Calculated properties

GaAs in F$\bar{4}$3m, no. 216, ordered alloy with phosphorus at a site fraction x = 1/4 on the arsenic sublattice, neutral Ga4As3P cell of symmetry P-43m; r2SCAN (remark: good to about 1 Å³); misfit volume per P solute atom with respect to the pure host: -5.3 Å³